{"compound": "a 6-layer stack of WS2 in AbA CaC AbA BcB CaC AbA stacking", "system": "sites lettered from the bottom, anions in capitals", "method": "optB86b-vdW", "remark": "not checked against measurements", "spacing between the facing atomic planes of layers 1 and 2 (from the bottom) [Å]": 3.068, "spacing between the facing atomic planes of layers 2 and 3 (from the bottom) [Å]": 3.066, "spacing between the facing atomic planes of layers 3 and 4 (from the bottom) [Å]": 3.065, "spacing between the facing atomic planes of layers 4 and 5 (from the bottom) [Å]": 3.065, "spacing between the facing atomic planes of layers 5 and 6 (from the bottom) [Å]": 3.067}
{"compound": "GaS multilayer of 4 layers stacked AbbA-CaaC-BccB-CbbC", "system": "stacking notation starts at the bottom, capitals mark anions", "method": "DFT (LDA)", "remark": "not checked against measurements", "spacing between the facing atomic planes of layers 1 and 2 (from the bottom) [Å]": 3.014, "spacing between the facing atomic planes of layers 2 and 3 (from the bottom) [Å]": 3.012, "spacing between the facing atomic planes of layers 3 and 4 (from the bottom) [Å]": 3.059}
{"compound": "a 5-layer stack of MoSe2 in AbA BcB CaC BcB CaC stacking", "system": "sites lettered from the bottom, anions in capitals", "method": "rev-vdW-DF2", "remark": "not checked against measurements; sensitive to the choice of valence shells", "spacing between the facing atomic planes of layers 1 and 2 (from the bottom) [Å]": 3.154, "spacing between the facing atomic planes of layers 2 and 3 (from the bottom) [Å]": 3.154, "spacing between the facing atomic planes of layers 3 and 4 (from the bottom) [Å]": 3.156, "spacing between the facing atomic planes of layers 4 and 5 (from the bottom) [Å]": 3.156}